| Compound | Space group | Functional | ΔEf [eV atom⁻¹] |
|---|---|---|---|
| monoclinic La6Au2S | P2_1/c | DFT-r2SCAN | -0.91 |
| trigonal CsGaSbH | P3m1 | r2SCAN+rVV10 | -0.44 |
| orthorhombic BaNi2P2 | Fddd | DFT-r2SCAN | -0.86 |
| orthorhombic La2Pd5Cu5 | Pmmm | DFT-r2SCAN | -0.50 |
| C10H8BCl2N2 | P-1 | r2SCAN+rVV10 | -0.18 |
| KCu2AsBr6 | R-3 | r2SCAN+rVV10 | -0.66 |
| tetragonal La2PdAl7 | I4_1md | DFT-r2SCAN | -0.61 |
| monoclinic TiMnFe2Ir2Al2 | C2 | DFT-r2SCAN | -0.60 |
| monoclinic Ag2Cr2AsS6 | C2/m | DFT-r2SCAN | -0.54 |
| CsScVBr6 | P312 | r2SCAN+U+rVV10 | -1.72 |
| trigonal Sc3RuZn8 | P3m1 | DFT-r2SCAN | -0.36 |
| cubic Rb2RhCl6 | Fm-3m | r2SCAN+rVV10 | -1.53 |
| hexagonal Zr4W3 | P6/mmm | DFT-r2SCAN | 0.03 |
| monoclinic C10H14F3NO3S | P2_1 | r2SCAN+rVV10 | -0.47 |
| orthorhombic Sc6Co2Cu | Immm | DFT-r2SCAN | -0.15 |
| ZrCr2 | Cmcm | DFT-r2SCAN | 0.14 |